Simulation summary

Compound	Space group	System	Method	Remark	Result
reaction Mo(C6H6)2* → Mo(cyclo[CCHCHCHCHCH])(C6H6)* + H* on Si-terminated tetragonal MoSi2(112)	-	-	RPBE//rev-vdW-DF2	this method puts whole depositions too far uphill	reaction energy (each species adsorbed separately) -1.79 eV
organosilicate glass (SiCOH) with two methyl groups to three Si (modelled as Si27C18O45H54)	-	one NO molecule, at one cell's lowest site, centred 2.6 Å from the nearest atom of the undisturbed glass, closest contact O to H 2.54 Å	r2SCAN on r2SCAN+rVV10 geometries	not checked against measurements; the glass is a bond-switching model; the search can miss sites where the gas takes an electron or reacts	solution energy (from the free gas, negative if bound) -0.06 eV
an intermediate of the gas-phase reaction RuCp2 + Si(OH)3(Si(OH)3) → Ru(Si(OH)3)Cp + Si(OH)3(cyclo[CHCHCHCHCH])	-	singlet, whose only reacting bonds are the old Ru-C and the new Ru-Si; second reactant: a molecular model of an oxygen vacancy, which is an Si-Si bond; surface modeled: silica	ωB97M-V//ωB97X-D3(BJ)	not checked against measurements	enthalpy at 298 K relative to the separated reactants 5.3 kJ/mol
amorphous InGaZnO4 (cooled at 3 K/ps)	-	Zn atom (bonded to 4 O; 2.74 Å from the defect) at an O vacancy (charge +2; the missing O was bonded to 1 In, 1 Ga and 1 Zn; nearest metals Ga at 2.2 Å, In at 2.3 Å, Zn at 2.3 Å, Zn at 2.7 Å and Zn at 3.2 Å)	LAK on r2SCAN geometries	such values missed their lab check; a learned potential made the glass	quadrupole coupling C_Q of ⁶⁷Zn 25.7 MHz
zinc-blende AlP	F-43m	Sb on P's site, neutral	r2SCAN + T-matrix and Boltzmann transport	this method missed its lab check	threshold defect concentration (lowering the lattice thermal conductivity at 300 K by 10%) 3.1e+18 cm⁻³; threshold defect concentration (lowering the lattice thermal conductivity at 300 K by 50%) 6.5e+19 cm⁻³
reaction Cu(hfac)2* → Cu(hfac)* + hfac* on Al-terminated θ-CuAl2(001)	-	hfac: hexafluoroacetylacetonate	rev-vdW-DF2	it probably has a faster way to split	Cu-O distance in the transition state (breaking bond) 2.83 Å; magnitude of the transition state's imaginary frequency (rigid slab) 41 cm-1; net Bader charge on the adsorbate in the transition state -5.44 e; zero-point correction to the forward barrier 0.00 eV
vacant O site near the junction of HfSiO4 with the (001) surface of Si	-	5.7 Å into the amorphous HfSiO4 from interface 2, the lower (001) face of Si against HfSiO4, at a site bonded to 2 Si, Fermi level at the VBM of Si, against O2 molecules	HISS	one site in one model; not converged with the cell's size; a lower structure may be missing; not checked against measurements	formation energy (charge +2) 5.16 eV
(110)-oriented Mo with a (2×1) superstructure of O in threefold hollows (one O per two surface Mo atoms)	-	reaction H2 → H* + H* (on the surface's metal atoms), in-plane cell area 1.12 nm², pressure of the gas 10 Pa	transition-state theory on rev-vdW-DF2//r2SCAN+rVV10	r2SCAN+rVV10 missed its lab check on barriers	log10 of the rate constant of the reaction from the adsorbed state in s⁻¹ (250 °C) 13.0; log10 of the reverse rate constant in s⁻¹ (250 °C) 5.9; log10 of the reaction probability per collision (250 °C) -2.5